Simulation summary

cubic Cu3B7O13I boracite; r²SCAN shifted to the HSE06 gap; static refractive index n(0) 1.98; electronic contribution to the dielectric constant 3.92; n(589 nm) 2.16; direct absorption onset at α = 1 μm⁻¹ 2.51 eV; calculated blueshift of the absorption onset from the bandgap 0.03 eV; direct absorption onset at α = 10 μm⁻¹ 2.55 eV
CsRb(SeH)2 (space group Pm, no. 6); r²SCAN+rVV10 shifted to the HSE06 gap; static refractive index n(0) 1.76; electronic contribution to the dielectric constant 3.10; n(589 nm) 1.81; birefringence in the long-wavelength limit 0.009; birefringence (λ = 589 nm) 0.018; Abbe number 20
CaCuRhF6 (space group P42nm, no. 102); r²SCAN shifted to the HSE06 gap; static refractive index n(0) 2.23; electronic contribution to the dielectric constant 4.98; n(589 nm) 1.86; birefringence in the long-wavelength limit 0.139; birefringence (λ = 589 nm) 0.090; direct absorption onset at α = 1 μm⁻¹ 1.75 eV
RbLiFeSe2 (space group I-4m2); r²SCAN shifted to the HSE06 gap; static refractive index n(0) 2.07; electronic contribution to the dielectric constant 4.30; n(589 nm) 2.17; birefringence in the long-wavelength limit 0.100; birefringence (λ = 589 nm) 0.133; Abbe number 11